Within r2SCAN+rVV10 with HSE06 band edges, Vac(Cd) in HgCd2Te3 (Cmc21, no. 36) (in the growth that favours it most) (remark: further charges may be stable) is found to have a formation energy at the VBM for charge state -2 of 2.07 eV.

Vac(S) in DyPS4 (I41/acd, no. 142) (site 32g at 0.09 0.11 0.0, in the growth that favours it most) was studied in r2SCAN with HSE06 band edges (remark: further charges may be stable), where its formation energy at the VBM for charge state +2 equals -0.89 eV, its formation energy at the VBM for charge state +1 equals -0.16 eV and its formation energy at the VBM for charge state 0 equals 0.90 eV.